Calculated properties

Within mBEEF, Cr$_{4}$FeAl$_{6}$ (#71) (remark: not the ground state; doubtful: it includes the strain energy of another functional's geometry) is found to have an energy of mixing from Fe5Al6 and Cr5Al6 in the Immm structure of -4.317 meV/atom.